Simulation summary

Compound & Symmetry & Case & Functional & Remark & Result \\
\hline
intermetallic ScZr$_2$Au$_3$Al$_3$ & No. 38 & under biaxial strain of +2% in the (001) plane & HSE06 hybrid DFT & - & volume 18.9 Å³/atom \\
ScGa$_3$Al$_2$N$_6$ (scandium gallium aluminum nitride) & No. 21 & - & r2SCAN meta-GGA & - & bulk modulus 190 GPa \\
ScWO$_4$ (scandium tungsten oxide) & No. 65 & - & HSE06 hybrid DFT & without LO-TO splitting & top optical phonon 867 cm-1 \\
intermetallic TiFe$_2$Zn & No. 123 & - & DFT (PBEsol) & doubtful & energy of formation -0.14 eV/atom \\